Simulation summary

According to r2SCAN meta-GGA, a (110)-oriented surface of face-centered cubic La (differently terminated) has a specific surface energy of 0.8 J/m^2.

At the r2SCAN meta-GGA level, a (130)-oriented surface of Hf3Pd3Al2 (#63) shows a specific surface energy of 1.7 J/m^2.

According to r2SCAN meta-GGA, the (231) surface of W4Mo (I4/m) has a specific surface energy of 3.8 J/m^2.

According to RPBE, a (10-11)-oriented surface of ZrMn6Ge6 (#191) has a specific surface energy of 1.4 J/m^2.